Calculated properties

dissociation of adsorbed SiH2Cl2 into adsorbed SiHCl2 and H on Mo(321)
functional: harmonic transition-state theory on rev-vdW-DF2
remark: this method missed its lab check on barriers; it probably has a faster way to split; the saddle is mainly another motion than the bond's breaking; further bonds break past the saddle
decadic logarithm of the forward rate coefficient in s⁻¹ at 200 °C: 12.7
decadic logarithm of the forward rate coefficient in s⁻¹ at 300 °C: 12.7
decadic logarithm of the forward rate coefficient in s⁻¹ at 400 °C: 12.7
log10 of the backward rate constant in site⁻¹ s⁻¹ at 300 °C and unit coverages: -11.8
log10 of the probability of reaction per surface impingement from the gas at 300 °C: 0.0

2H-AlN, B substitutional on N (B_N), BTE-RTA, T = 300 K, n_def = 1 × 10^20 cm^-3, charge q = +4, B relaxed into a vacancy–B_i-like complex, phonon–electron scattering omitted
functional: HSE06 (partly with r2SCAN force constants) + T-matrix and Boltzmann transport
remark: the same calculation in r2SCAN missed its lab check on dopants that give free carriers; the defect's scattering is probably a little low
phonon frequency f_50 at 50% of the accumulated κph: 2.6 THz
phonon mean free path at 50% cumulative thermal conductivity: 880 nm

surface reaction CCHOH_ads → CHC_ads + OH_ads over Ru(0001)
functional: rev-vdW-DF2
remark: not checked against measurements
energy change of the surface reaction, each species adsorbed on its own: -0.53 eV

bare (110) face of NiAl, surface Al atom (bonded to 6 Ni and 4 Al, and to O of the adsorbate; level with the adsorbate-free surface's top heavy atom; one of 2 alike) beside reacted N2O (split into N2 (on Ni) and O (on Al and Ni)), surface coverage 1.08 nm⁻²
functional: r2SCAN+rVV10
remark: other products may be lower
minimum Al–Ni bond length: 2.48 Å
distance from Al to its farthest bonded Ni neighbor: 2.67 Å
minimum bond distance r_min(Al–Al): 2.84 Å
largest bond length d(Al–Al): 2.95 Å
Al(surface)-O(adsorbate) bond distance: 1.80 Å

the gas-phase dissociative ionization e⁻ + AlMe2Br → AlMeBr⁺ + CH3 + 2 e⁻
functional: r2SCAN-D4//ωB97X-D3(BJ)
remark: not checked against measurements
thermodynamic threshold energy at 0 K: 10.19 eV

w-ZnO(10-10) (wurtzite) following HF adsorption on the clean surface to θ = 8.9 nm⁻², 1.34 nm² surface cell
functional: r2SCAN+rVV10
remark: a rebuilt layer, which a real surface needn't reach
avg. Bader partial charge, added H on 1 O: 0.64 e
mean length of the H-O bonds formed by added H with O coordination number 1: 0.981 Å

tetragonal SnP
functional: r2SCAN
remark: not checked against measurements
EPC constant λ: 0.371
λtr along the a axis: 0.437
transport electron-phonon coupling constant λtr along c: 0.367
logarithmically averaged phonon energy ħω_log: 18.0 meV

GaN with 8.33% cation-site Y doping in the layered-hexagonal (h-BN-type) phase, layers held planar, epitaxially strained to the (0001) plane of the wurtzite phase at +1% biaxial strain, single Ga44Y4N48 SQS
functional: HSE06 on r2SCAN+rVV10 geometries
remark: not checked against measurements
top of the valence band relative to that in the wurtzite film after aligning at the anion sites: 0.36 eV
bottom of the conduction band relative to that in the wurtzite film after aligning at the anion sites: 0.22 eV

Re(0001) with its terrace covered by 8.6 O per nm², etch step *ReO + *O → ReO2(g) (the Re is an adatom, and takes O from the terrace), 1.05 nm² surface cell
functional: rev-vdW-DF2//r2SCAN+rVV10
remark: not checked against measurements; a structure isn't fully relaxed; the open-shell product is less sure
desorption energy of the product molecule: 4.67 eV

oxygen vacancy in a stack of a-Al2O3 between two TaN(001) electrodes, in the a-Al2O3 dielectric, 5.2 Å from the terminating plane of the electrode at interface 1, first shell of 3 Al, density per area 8.0×10¹³ cm⁻²
functional: LAK
remark: one site in one model
stable charge state for EF at the electrode Fermi level: 0.00 e
ΔN_Bader of the electrode due to the defect (positive for electrons gained): 0.04

clean Cu(111), ordered monolayer of the alcohol C4H10O (R-OH → RO* + ½ H2, R = butyl), packing density 4.55 molecules/nm², 1 per supercell
functional: rev-vdW-DF2
remark: this kind of calculation missed its lab check
monolayer height, measured from the uncoated surface's highest atom to the molecules' highest atom with H omitted: 5.4 Å

the gas-phase reaction TiCpF3 → TiCpF2 + F
functional: PBE0-D3(BJ)
Ti-F bond distance to the departing ligand in the reactant complex: 1.769 Å
Wiberg-Mayer bond order to the leaving group (total): 0.85
relaxed force constant of the dissociating bond: 404 N/m
net Bader charge on the leaving group in the reactant: -0.65 e
electronic dissociation energy to unrelaxed fragments: 557 kJ/mol

MoCl4 + SiH3 → MoCl3 + SiH3Cl reaction with all species adsorbed on the Si-terminated (112) surface of the tetragonal phase of MoSi2
functional: harmonic transition-state theory on optB88-vdW//rev-vdW-DF2
remark: the same calculation in rev-vdW-DF2 missed its lab check on barriers; further bonds break past the saddle
log10 of the forward rate constant in s⁻¹ at 200 °C, per site at unit coverages: 3.0
log10 of the forward rate constant in s⁻¹ at 300 °C, per site at unit coverages: 4.4
log10 of the forward rate constant in s⁻¹ at 400 °C, per site at unit coverages: 5.3
log10 of the backward rate constant in site⁻¹ s⁻¹ at 300 °C and unit coverages: -2.8

rutile TiO2, vacancy on the Ti sublattice (V_Ti), charge -1, spin 1/2, about C1 symmetry, nucleus: O with 1 O at 1.30 Å and 2 Ti at 2.14 to 2.37 Å, 1.3 Å from the atom with the most spin
functional: HSE06
remark: this charge is never the stable one; the state is in doubt
PAW-sphere p spin population of the atom: 0.319 electrons

SiFN(CH3)2(a) → SiN(CH3)2(a) + F(a) on the Si-terminated (110) face of Mo3Si
functional: RPBE//rev-vdW-DF2
remark: not checked against measurements
energy change of the surface reaction, each species adsorbed on its own: 0.33 eV

InP (space group F-43m), under uniaxial tension along [210], all other stress components relaxed
functional: r2SCAN
interatomic distance of the most elongated In-P neighbor pair at 0% strain in tension: 2.558 Å
interatomic distance of the most elongated In-P neighbor pair at 1% strain in tension: 2.563 Å
interatomic distance of the most elongated In-P neighbor pair at 2.5% strain in tension: 2.572 Å
interatomic distance of the most elongated In-P neighbor pair at 5% strain in tension: 2.589 Å
interatomic distance of the most elongated In-P neighbor pair at 7.5% strain in tension: 2.609 Å
interatomic distance of the most elongated In-P neighbor pair at 10% strain in tension: 2.631 Å

short-circuited W(110)/Hf0.5Zr0.5O2(001)/W(110) capacitor with a polar Pca2_1 film, 8 cation planes thick, ordered alloy, bcc W strained to fit the film, abrupt single-domain model, polarization counted from cubic fluorite, with W in place of all the outermost cations and 1 O added for each outermost cation at its top interface, at the bottom electrode
functional: PBEsol with a finer k-mesh on r2SCAN+rVV10 geometries
remark: the same calculation in r2SCAN+rVV10 missed its lab check; includes any change in the interface's bonding
electron barrier with polarization pointing away from the electrode minus that with it pointing toward the electrode: -0.40 eV

a-SiO2 with a surface OH coverage of 4.1 per nm², H2O adsorbed on a full inhibitor layer of trimethoxy(propyl)silane (bound by Si(nPr)(OMe)3 + H* → SiC5H13O2* + CH4O; 2.8 per nm²), 1.45 nm² supercell, gas pressure 10 Pa
functional: transition-state theory on HSE06-D3(BJ)//r2SCAN+rVV10
remark: r2SCAN+rVV10 missed its lab check on layers' densities and losses; one patch of a glass that a learned potential made; the slab has a lower form
common logarithm of the fraction of sites occupied by the intact molecule at equilibrium at 250 °C, disregarding reactions: -8.6

amorphous In-Zn mixed oxide with a molar In-to-Zn ratio of 1:3, Zn atom (bonded to 5 O; 3.69 Å from the defect) at an O vacancy (charge 0; the missing O was bonded to 2 In and 2 Zn; nearest metals In at 1.4 Å, Zn at 2.1 Å, In at 2.7 Å, Zn at 3.2 Å and Zn at 3.3 Å)
functional: HSE06 on r2SCAN geometries
remark: such values missed their lab check; a learned potential made the glass; includes a lasting rearrangement of the glass
⁶⁷Zn NMR quadrupolar coupling parameter C_Q: -19.1 MHz

gaseous Mo(CO)5(N2), name: pentacarbonyl(dinitrogen)molybdenum
functional: ωB97X-D3(BJ)
length of the shortest bond between central Mo and ligand C: 1.997 Å
maximum centre-to-ligand Mo–C distance: 2.058 Å
central atom–ligand distance d(Mo–N): 2.172 Å
min ∠C-Mo-C: 89 degrees
largest C–Mo–C bond angle: 178 degrees
minimum bond angle θ(C–Mo–N): 91 degrees

pair of neutral Cl and Ta atoms in vacuum, lowest state identified, atoms colliding head-on, vs. initial relative kinetic energy
functional: scalar-relativistic LDA
remark: not checked against measurements
minimum internuclear distance at a collision energy of 300 eV: 0.818 Å
minimum internuclear distance at a collision energy of 1000 eV: 0.584 Å
minimum internuclear distance at a collision energy of 3000 eV: 0.4149 Å

a-InGaZnO (In:Ga:Zn = 1:3:2), 17 O atoms (those within 4 Å of the defect) at an O vacancy holding two H (charge 0; as two H on metals; the missing O was bonded to 1 In, 1 Ga and 2 Zn; nearest metals Zn at 1.7 Å, Ga at 1.9 Å, Zn at 2.3 Å, In at 2.4 Å and Zn at 3.5 Å)
functional: r2SCAN
remark: not checked against measurements; a learned potential made the glass
mean O 1s ΔBE (initial state, same atoms, defective minus defect-free): 0.03 eV

Si3N4 on the polar faces of Al0.25Ga0.75N, Si atom (bonded to 4 N at 1.71 to 1.77 Å; 5.1 Å into the amorphous Si3N4 from the interface at the N face (000-1) of Al0.25Ga0.75N) in a stack
functional: HSE06 ΔSCF
remark: atoms' shifts narrowly missed their lab check; one small model of the interface; the frozen core made Si's shifts 12% too large in test molecules
Si 2p core-level shift with respect to the mean binding energy in the a-Si3N4 interior: 0.04 eV

a-InGaZnO (In:Ga:Zn = 1:1:2), O atom (bonded to 1 Ga and 2 Zn at 1.84 to 1.93 Å) (the higher in coupling of 2 such), defect-free, melt-quenched sample 5
functional: r2SCAN with semicore states
remark: such values missed their lab check; a learned potential made the glass
C_Q (e²qQ/h) of ¹⁷O: 4.40 MHz

amorphous In-Ga mixed oxide with a molar In-to-Ga ratio of 2:1, O atom (bonded to 2 In and 1 Ga at 1.84 to 2.08 Å), defect-free, melt-quenched sample 1
functional: r2SCAN with semicore states
remark: such values missed their lab check; a learned potential made the glass
C_Q (e²qQ/h) of ¹⁷O: 5.50 MHz

reduced-density amorphous InGaZnO4 (ρ = 5.24 g cm⁻³), Zn atom (neighbours O at 1.92, 1.92, 1.97 and 2.07 Å; nearest metal Zn at 2.92 Å), defect-free, melt-quenched sample 5
functional: r2SCAN
remark: not checked against measurements; a learned potential made the glass
initial-state contribution to the Zn 1s binding energy shift from the average over Zn atoms in the defect-free film: -0.27 eV

bare (100) face of TiN, TiCl4 adsorbed on a full inhibitor layer of acetic acid (bound by AcOH → C2H3O2* + ½ H2; 5.6 per nm²), 1.78 nm² supercell
functional: transition-state theory on rev-vdW-DF2//r2SCAN+rVV10
remark: not checked against measurements; the adsorbed precursor is ionized, so this holds only at about one per cell; with estimated vibrations
kB T² d ln k_des/dT for molecular desorption at 250 °C: 0.47 eV
log10 of the molecular desorption rate constant in s⁻¹ at 150 °C: 10.6
log10 of the molecular desorption rate constant in s⁻¹ at 250 °C: 11.7
log10 of the molecular desorption rate constant in s⁻¹ at 350 °C: 12.4

elementary step CO2* → CO* + O* on β-Mo2N(001) (Mo/N termination)
functional: RPBE//rev-vdW-DF2
remark: not checked against measurements
energy change of the surface reaction, each species adsorbed on its own: -0.19 eV

gas-phase reaction Ti(NMe2)3(NEt2) → Ti(NHEt)(NMe2)3 + C2H4
functional: transition-state theory on r2SCAN-D4//PBE0-D3(BJ)
remark: not checked against measurements
log10[k∞(200 °C)/s⁻¹]: -15.8
log10[k∞(300 °C)/s⁻¹]: -10.8
log10[k∞(400 °C)/s⁻¹]: -7.2

clean W(110), ordered monolayer of the amine C18H39N (R-NH2 → RNH2*, R = octadecyl), packing density 3.54 molecules/nm², 1 per supercell
functional: rev-vdW-DF2
remark: not checked against measurements
reaction energy per molecule relative to the uncoated surface and gas-phase molecules (negative = favorable): -2.71 eV
monolayer formation energy per unit area from the uncoated surface and the gas (negative if favourable): -9.6 eV/nm²
substrate work function before coating: 5.07 eV

monoclinic HfO2 (space group P21/c), vacancy–In defect pair (V_O–In_Hf), charge +2, spin 1/2, on the O site with 3 Hf at a mean 2.08 Å, about C1 symmetry, nucleus: O with 2 Hf at 2.19 to 2.27 Å, 1 In at 2.20 Å and 1 O at 2.50 Å, with the most spin
functional: r2SCAN on HSE06 geometries
e²qQ/h for ¹⁷O: -10.7 MHz
Voronoi spin population of the atom: 0.668 electrons

the reaction CCCHCHCC* → CHCHCC* + C2* on Si/Ti-terminated C54-TiSi2(131) (axes a < b < c)
functional: optB88-vdW//rev-vdW-DF2
remark: not checked against measurements
energy change of the surface reaction, each species adsorbed on its own: 0.10 eV